First-principles data

When the reaction Mo(NMe2)4 → Mo(NMe2)3* + NMe2* (with one of the surface's OH pulled off it and onto the Mo in the product's settled form, so that the unit has no bond to the surface; Mo(NMe2)4 = tetrakis(dimethylamido)molybdenum) on amorphous Al2O3 with 7.2 OH per 100 Å² of surface (in-plane cell area 1.11 nm²) is calculated with HSE06-D3(BJ)//r2SCAN+rVV10 (remark: r2SCAN+rVV10 missed its lab check on barriers; a higher saddle may lie on the way; a structure isn't fully relaxed; crowded by its periodic images; one patch of a glass that a learned potential made; other bonds change too; the slab has a lower form), the transition-state energy (relative to the separated reactants) is -0.08 eV. When a Zn interstitial defect in cubic diamond (C) (neutral charge state, defect density 1×10²⁰ cm⁻³) is calculated with r2SCAN + T-matrix and Boltzmann transport (remark: this method missed its lab check), the lattice thermal conductivity at 300 K (with only the defect's force-constant change, as if it had no mass) is 636 W/(m K). We ran r2SCAN+rVV10 on an N atom (in C2H8NOSi; bonded to 2 C and Si) of the adsorbed product of the step O-SiH(NMe2)2* + H2O → O-SiH(NMe2)(OH)* + HNMe2 (earlier: SiH(NMe2)3 binds at O-H and loses NMe2 as HNMe2) on α-cristobalite SiO2(101) surface with 4.9 single silanol groups per nm² (adsorption density 0.61 nm⁻²) (remark: the product may have lower forms) and found that its bond length N-C is 1.46 Å, its bond length N-Si is 1.70 Å and its height above the adsorbate-free surface's top heavy atom is 2.0 Å. We ran r2SCAN+rVV10 on Si-doped antipolar orthorhombic Pbca ZrO2 with 6.25% of the cation sites occupied by Si (in-plane cell vectors of the polar phase's (001) plane scaled by +3% biaxial strain, own orientation of lowest energy, one special quasi-random Zr30Si2O64 cell) (remark: not checked against measurements) and found that its shortest edge of the pseudocubic cell is 4.894 Å, its middle edge of the pseudocubic cell is 5.200 Å and its longest edge of the pseudocubic cell is 5.465 Å. We ran rev-vdW-DF2 on the reaction Ta(N(CH3)2)3(NH)* + H* → Ta(N(CH3)2)2(NH)* + HN(CH3)2* on N-terminated ε-TaN(10-11) (remark: this method puts whole depositions too far uphill) and found that its reaction energy (each species adsorbed separately) is -0.02 eV. We ran harmonic transition-state theory on rev-vdW-DF2 on the reaction CCCC* → 2 C2* on Si-terminated NbSi2(10-12) (remark: this method missed its lab check on barriers) and found that its log10 of the forward rate constant in s⁻¹ (200 °C) is -0.6, its log10 of the forward rate constant in s⁻¹ (300 °C) is 1.9, its log10 of the forward rate constant in s⁻¹ (400 °C) is 3.7 and its log10 of the backward rate constant in s⁻¹ (300 °C, per site at unit coverages) is 8.8. We ran rev-vdW-DF2//r2SCAN+rVV10 on the reaction IiPr → C9H15N2* + H* (by C-H scission; IiPr = 1,3-diisopropylimidazol-2-ylidene) on clean (110) surface of tungsten (in-plane cell area 1.13 nm²) (remark: r2SCAN+rVV10 missed its lab check on barriers) and found that its activation barrier (from the adsorbed state) is 0.51 eV and its transition-state energy (relative to the separated reactants) is -3.03 eV. When a regular Si-O bond near the boundary between an amorphous SiO2 layer and its amorphous InGaZnO4 underlayer (model 2) (0.8 Å into the amorphous SiO2 from interface 2, total charge 0, reaction: Si-O + H2 → Si-H + H-O) is calculated with HSE06 (remark: one path at one site in one model; an end point may not be fully relaxed; the path dips below its start; not checked against measurements), the energy of the initial state relative to the neutral site alone and H2 in the gas is 0.30 eV. When a free-standing wurtzite (P6_3mc) ZnO(11-20) slab with 5 cation layers (no adsorbates) is calculated with one-shot HSE06 on r2SCAN+rVV10 orbitals and geometries (remark: not checked against measurements), the surface energy (mean of both faces) is 1.0 J/m² and the energy relative to the bulk wurtzite (P63mc) phase is 379.9 meV per cation. We ran B2GP-PLYP-D3(BJ)//ωB97X-D3(BJ) on the gas-phase dissociative electron attachment e⁻ + HfCpCl2 → HfCl2 + Cp⁻ (remark: not checked against measurements; spin-contaminated) and found that its thermochemical threshold energy at 0 K is 2.96 eV. When acac* + CH3OH* → Hacac* + CH3O* on Ru(10-15) (Hacac: acetylacetone (enol), acac: acetylacetonate) is calculated with harmonic transition-state theory on RPBE//rev-vdW-DF2 (remark: a lower minimum lies just before the saddle), the log10 of the forward rate constant in s⁻¹ (200 °C, per site at unit coverages) is 8.4, the log10 of the forward rate constant in s⁻¹ (300 °C, per site at unit coverages) is 9.1 and the log10 of the forward rate constant in s⁻¹ (400 °C, per site at unit coverages) is 9.5. We ran PBE0-D3(BJ)//ωB97X-D3(BJ) on gaseous NbF2⁺ (triplet, cation of: niobium difluoride) (remark: the singlet is spin-contaminated, so the true gap is probably about twice this) and found that its electronic energy of the singlet relative to the triplet is 0.28 eV. We ran rev-vdW-DF2//r2SCAN+rVV10 on the etch step (*N)SiF3 + HF(g) + NH3(g) → *NH + NH3(g) + SiF4(g) (HF breaking the last Si-N back bond, with NH3 as the proton's relay; once the site has reacted with 2 HF; the site also has a dative bond to *NH2) on amorphous Si3N4 with 4.3 NH2 and 4.3 NH per nm² (at the Si that starts bonded to F at 1.61, F at 1.61, F at 1.63, N at 1.73 and N at 2.15 Å, whose 1.73 Å bond breaks, 1.16 nm² cell) (remark: r2SCAN+rVV10 missed its lab check on barriers; a higher saddle may lie on the way; its edge-sharing tetrahedra may be unusually reactive; one patch of a glass that a learned potential made; one site of one small amorphous model; the by-product is still bonded; the surface is metastable, as it has a lower form) and found that its reverse barrier (from the adsorbed products) is 1.04 eV. We ran r2SCAN on a Zn atom (neighbours O at 1.92, 1.97, 1.97 and 2.22 Å; nearest metal Zn at 2.59 Å; 3.13 Å from the defect) at interstitial H (charge +1; as a hydroxyl; nearest metals Zn at 2.5 Å, Zn at 2.5 Å, In at 2.7 Å, In at 2.9 Å and Zn at 3.1 Å) in amorphous indium-zinc oxide (1:2 In:Zn) (remark: not checked against measurements; a learned potential made the glass; includes a lasting rearrangement of the glass; without the cell's charged background, about 0.2 eV higher per unit of positive charge; with the core hole its sign may differ) and found that its initial-state Zn 1s binding-energy shift (relative to its element's mean in the defect-free film) is 0.63 eV and its initial-state Zn 1s binding-energy shift (relative to the same atom without the defect) is 0.53 eV. We ran r2SCAN on Ta substituting for Rh at the unstable stacking fault for 1/6[11-2] slip on (111) in Rh (space group Fm-3m, #225) and found that its Bader charge of Ta (on the site nearest the fault plane) is 1.61 e, its distance from Ta to its nearest atom (on the site nearest the fault plane) is 2.63 Å, its Bader charge of Ta (far from the fault) is 1.62 e, its distance from Ta to its nearest atom (far from the fault) is 2.681 Å and its relaxation volume (far from the fault) is 3.5 Å³. When InGaZnO4 (R3m) with Hf on 4% of the Ga sites (4.9×10²⁰ cm⁻³) (crystal with Ga and Zn in separate layers, periodic array of neutral dopants, at the undoped r2SCAN lattice, no spin-orbit coupling) is calculated with r2SCAN (remark: the same calculation in HSE06 missed its lab check), the calculated change in the band gap (undoped host with as many electrons in jellium) is -0.001 eV, the rise of the absorption edge (undoped host with as many electrons in jellium) is 0.795 eV, the optical effective mass (undoped host with as many electrons in jellium) is 0.354 m_e and the unscreened plasma energy (undoped host with as many electrons in jellium) is 1.38 eV. We ran r2SCAN+rVV10 on perovskite-phase SrTiO3 ((110)-oriented film, in-plane lattice parameters fixed to those of SrRuO3, space group Cc (No. 9)) (remark: not checked against measurements; its symmetry isn't settled) and found that its share of O in the valence band edge is 0.98 and its share of Ti in the conduction band edge is 0.93. When silicon-doped HfO2 in the polar Pca2_1 phase, Si on 6.25% of cation sites ((001)-oriented film at +1% biaxial strain, single Hf30Si2O64 special quasirandom structure, lowest unconstrained polarization-switching path found for 32 formula units) is calculated with HSE06 on r2SCAN+rVV10 geometries (remark: the polar phase is strongly distorted), the calculated band gap (at the transition state) is 6.1 eV. When a Ga atom (bonded to 5 O at 1.88 to 2.03 Å) in amorphous oxide with a metal composition of In:Ga:Zn = 2:3:1 (defect-free, melt-quenched sample 1) is calculated with r2SCAN (remark: such values missed their lab check; a learned potential made the glass; the sign means little, as η is near 1), the quadrupole coupling C_Q of ⁷¹Ga is 11.0 MHz and the field-gradient asymmetry η is 0.93. When an isolated pair of neutral Cr and Ge atoms (lowest electronic state found) is calculated with scalar-relativistic r2SCAN, the highest occupied orbital energy (0.25 Å apart) is -6.04 eV, the highest occupied orbital energy (0.3 Å apart) is -5.36 eV, the highest occupied orbital energy (0.35 Å apart) is -5.23 eV, the highest occupied orbital energy (0.4 Å apart) is -5.16 eV, the highest occupied orbital energy (0.45 Å apart) is -5.34 eV and the highest occupied orbital energy (0.5 Å apart) is -5.01 eV. We ran PBE0-D3(BJ)//ωB97X-D3(BJ) on gaseous Ir(C4H6) (name: (butadiene)iridium) (remark: not checked against measurements) and found that its vertical ionization energy is 6.49 eV, its adiabatic ionization energy is 6.26 eV, its vertical electron affinity is 0.54 eV, its adiabatic electron affinity is 1.07 eV and its anion vertical detachment energy is 1.01 eV. We ran scalar-relativistic r2SCAN on a pair of neutral Ne and W atoms in vacuum (lowest-energy state found, separate α and β spatial orbitals) and found that its net number of unpaired spins (2 Å apart) is 6, its net number of unpaired spins (2.2 Å apart) is 6, its net number of unpaired spins (2.4 Å apart) is 6, its net number of unpaired spins (2.6 Å apart) is 6, its net number of unpaired spins (2.8 Å apart) is 6 and its net number of unpaired spins (3 Å apart) is 6. We ran LDA on PBEsol geometries on vacancies created by randomly removing Ir atoms in IrSi (space group Pnma, #62) (c = 6.0/100 per lattice site, or 12% relative to Ir sites only) and found that its density of states at the Fermi level is 0.30 states/(eV atom). When Ga on P's site in zinc-blende InP (space group F-43m) (net spin 3 μB at charge +1 and 2 μB at charge 0) is calculated with DD-r2SCAN (remark: the same atoms are lower as another defect; the spin is unsure; such barriers missed their lab check, and real ones can be far lower), the Marcus capture barrier (electron capture at charge +1) is 0.50 eV, the classical capture barrier from the configuration-coordinate curves (hole capture at charge 0) is 0.06 eV and the Marcus capture barrier (hole capture at charge 0) is 0.03 eV. When aqueous [MoO3(C6H4NO2)(H2O)]⁻ (octahedral, singlet, ligand bound by 1 carboxyl O and 1 ring N; ligand, in any protonation state: picolinate) is calculated with ωB97M-V/SMD//B3LYP-D4 with 12 explicit outer waters, the total intrinsic atomic orbital charge on the outer waters is -0.24 e. We ran r2SCAN on r2SCAN+rVV10 geometries on one NO molecule in organosilicate glass (SiCOH) with CH3/Si = 2/3 (Si27C18O45H54 model) (at the bottleneck in one periodic cell, closest contact 2.51 Å between O of the gas and H of the glass, opening centred 1.74 Å from the nearest atom of the undisturbed structure) (remark: not checked against measurements; the glass is a bond-switching model; the search can miss sites where the gas takes an electron or reacts; what the saddle joins is unconfirmed; a structure isn't fully relaxed; the top is approximate, as no saddle converged) and found that its barrier to diffusion (highest point of the easiest path through the glass, relative to the lowest site) is 0.13 eV. We ran PW6B95-D3(BJ)//ωB97X-D3(BJ) on the gas-phase formation of WHCl4 and AlH2Cl from WCl5 and AlH3 via ligand exchange (remark: not checked against measurements; strong spin-orbit coupling is left out) and found that its reaction enthalpy at 298 K is -74.9 kJ/mol. When β-Ga2O3 (space group C2/m) doped with 3.2×10²¹ cm⁻³ Ta (8.33% substitution on the Ga sublattice) (neutral impurity under periodic boundary conditions, site surrounded by 6 O, cell held at the undoped r2SCAN lattice, without spin-orbit coupling) is calculated with LAK on r2SCAN geometries (remark: not checked against measurements; dopant states pin the Fermi level, so the carrier count is an estimate), the share of the conduction band edge on Ta is 16 % and the spin splitting of the conduction band edge (minority minus majority) is 0.184 eV. When an O vacancy (charge +1; the missing O was bonded to 1 In and 2 Ga; nearest metals Ga at 1.9 Å, In at 2.2 Å, Ga at 2.6 Å, Zn at 3.2 Å and Zn at 3.3 Å) in amorphous InGaZnO4 with a low mass density of 4.75 g cm⁻³ is calculated with LAK on r2SCAN geometries (remark: not checked against measurements; a learned potential made the glass; this form is never the stable one in HSE06), the standard deviation of the whole ESR pattern from In, Ga and H hyperfine splittings is 104.9 mT, the standard deviation of the whole ESR pattern from In, Ga and H hyperfine splittings (without the nucleus that adds most) is 50.7 mT and the participation ratio of the spin (as a share of a cell of about 170 atoms) is 0.056. We ran r2SCAN on an In atom (neighbours O at 2.03, 2.09, 2.10, 2.19 and 2.29 Å; nearest metal Zn at 3.12 Å; 4.39 Å from the defect) at an O vacancy (charge +1; the missing O was bonded to 3 Ga; nearest metals Ga at 1.8 Å, Ga at 2.4 Å, Ga at 2.8 Å, Ga at 2.9 Å and Ga at 3.1 Å) in amorphous In-Ga-Zn oxide (In:Ga:Zn = 1:4:1) (remark: a learned potential made the glass; this form is never the stable one in HSE06) and found that its net s spin on the atom (in its PAW sphere) is 0.002 electrons, its net p spin on the atom (in its PAW sphere) is 0.002 electrons and its net d spin on the atom (in its PAW sphere) is 0.001 electrons. When the aqueous cleavage of the Si-O bond of Si(OH)3-OH by HF with acetic acid (3 further explicit waters, etchant at 1 mol/L, its parts already together, associative path) is calculated with ωB97M-V/SMD//B3LYP-D4 (remark: this method missed its lab check), the gas-phase electronic part of the Gibbs energy barrier at 25 °C is -28.7 kJ/mol, the continuum solvation part of the Gibbs energy barrier at 25 °C is 11.8 kJ/mol, the zero-point part of the Gibbs energy barrier at 25 °C is 11.7 kJ/mol, the thermal enthalpy part of the Gibbs energy barrier at 25 °C is -3.1 kJ/mol and the entropic (-TΔS) part of the Gibbs energy barrier at 25 °C is 57.2 kJ/mol. We ran r2SCAN+rVV10 on the band of the antisymmetric deformation of CH3 bonded to Si (6 modes per cell) at the reacting site after the step O-H* + SiMe3(NMe2) → O-SiMe3* + HNMe2 on hydroxylated monoclinic HfO2(001) slab carrying 7.6 bridging OH groups per square nanometer (1.1 nm² per periodic cell) (remark: such values missed their lab check in r2SCAN+rVV10; the product may have lower forms) and found that its harmonic wavenumber of the band's lowest mode is 1432 cm-1, its harmonic wavenumber of the band's highest mode is 1465 cm-1, its harmonic wavenumber (as seen by a field normal to the surface) is 1459 cm-1 and its harmonic wavenumber (as seen by a field parallel to the surface) is 1450 cm-1.